| compound | symmetry | functional | B_0 [GPa] |
|---|---|---|---|
| InCdMg6 | P-6m2 | GGA-PBEsol | 43 |